When monoclinic Cu2MoO5 (space group C2/m) is calculated with HSE, the calculated direct band gap is 3.23 eV and the calculated fundamental gap including spin–orbit effects is 3.10 eV.